Task: estimate the r²SCAN result for rock-salt plutonium arsenide.
Answer: formation energy per atom -1.5 eV per atom

Q: What does N12 give for Mo$_{3}$Te$_{2}$S$_{2}$ in C2/m, #12 (remark: doubtful: it includes the strain energy of another functional's geometry)?
A: The formation energy per atom is -0.4 eV per atom.

Task: estimate the PBEsol result for WMn$_{2}$GaB$_{4}$ in Pmmm, #47.
Answer: formation energy per atom -0.3 eV per atom

Task: estimate the SevenNet-l3i5 (machine-learned potential) result for CaNiSnGe$_{2}$ in I4mm, #107.
Answer: formation energy per atom -0.4 eV per atom

Q: What does PBEsol give for Mn2Pd4InPb in R-3m?
A: The formation energy per atom is -0.2 eV per atom.

Task: estimate the PBEsol result for TaNiSi$_{3}$ in Cmmm, #65.
Answer: formation energy per atom -0.3 eV per atom

Q: What does PBEsol give for BiAlCl$_{6}$ in R$\bar{3}$, #148?
A: The formation energy per atom is -1.3 eV per atom.

Q: What does rev-vdW-DF2 give for TiZr$_{2}$SSe$_{5}$ in P3m1, #156?
A: The formation energy per atom is -1.3 eV per atom.

Task: estimate the PBEsol result for TaNb$_{3}$Fe$_{8}$ in R3m, #160 (FM ordering).
Answer: formation energy per atom -0.2 eV per atom

Task: estimate the r²SCAN result for Nb$_{4}$WCr$_{3}$N$_{4}$ in Amm2, #38.
Answer: formation energy per atom -0.8 eV per atom

Q: What does r2SCAN+rVV10 give for GaAl$_{3}$N$_{3}$Sb in P3m1, #156?
A: The formation energy per atom is -1.1 eV per atom.

Q: What does SevenNet-l3i5 (machine-learned potential) give for Pb$_{5}$ZnS$_{3}$Te$_{3}$ in P3m1, #156?
A: The formation energy per atom is -0.4 eV per atom.

Task: estimate the PET-OMat-S (machine-learned potential) result for LaY$_{2}$Co$_{2}$B$_{2}$N$_{3}$ in I4/mmm, #139.
Answer: formation energy per atom -1.1 eV per atom

Q: What does RPA@r2SCAN give for LiHfNO in Pmmn, #59 (remark: doubtful: it includes the strain energy of another functional's geometry)?
A: The formation energy per atom is -2.3 eV per atom.

Q: What does SCAN+rVV10 give for La3Ga4Sn2 in C2/m (remark: doubtful: it includes the strain energy of another functional's geometry)?
A: The formation energy per atom is -0.8 eV per atom.

Q: What does SevenNet-l3i5 (machine-learned potential) give for CaFe$_{2}$B$_{2}$ in I4/mmm, #139?
A: The formation energy per atom is -0.3 eV per atom.